{"formula": "diamond (carbon)", "case": "tin–vacancy defect pair (Sn_C–V_C), q = 0, S = 1, approximate D3d symmetry", "xc": "DD-PBE0 on HSE06 geometries", "remark": "such values missed their lab check; not corrected for spin contamination", "axial ZFS DSS from the spin-spin interaction alone [MHz]": 1003, "spin-spin ZFS parameter abs(ESS) [MHz]": 0.00}
{"formula": "bixbyite indium sesquioxide", "sg": "Ia-3, No. 206", "case": "nitrogen–vacancy defect pair (N_O–V_In), 0 charge state, total spin 1, In site with 6 bonds to O averaging 2.19 Å, approximate point group C1", "xc": "PBEsol on HSE06 geometries", "remark": "such values missed their lab check; not corrected for spin contamination", "axial ZFS DSS from the spin-spin interaction alone [MHz]": 26767, "spin-spin ZFS parameter abs(ESS) [MHz]": 299}
{"formula": "Si (elemental silicon)", "case": "vacancy–lithium defect pair (V_Si–Li_i), charge q = +1, electron spin 1, symmetry ≈ C_3v", "xc": "DD-PBE0 on HSE06 geometries", "remark": "such values missed their lab check; not corrected for spin contamination", "axial ZFS DSS from the spin-spin interaction alone [MHz]": 1044, "spin-spin ZFS parameter abs(ESS) [MHz]": 0.00}